First-principles data

When an unsaturated bond on a C atom bonded to three Si atoms, close to the interface of SiO2 on the polar faces of 4H-SiC, model 4 (0.7 Å into the 4H-SiC from interface 2, the C face, (000-1), of 4H-SiC against SiO2, total charge 0, reaction: C• + H2 → C-H + H) is calculated with hybrid DFT (HSE06) (remark: one path at one site in one model; this method missed its lab check), the energy barrier from the initial state to the transition state is 0.40 eV, the backward barrier is 0.34 eV and the reaction energy, ΔE is 0.06 eV.

When a near-interface O vacancy in interface model 2 of GeO2 on Ge(001) (1.5 Å into the Ge from interface 1, total charge 0, reaction: Ge-Ge + H2 → Ge-H + H-Ge) is calculated with DFT (r2SCAN) (remark: one path at one site in one model; not checked against measurements), the energy barrier from the initial state to the transition state is 2.47 eV.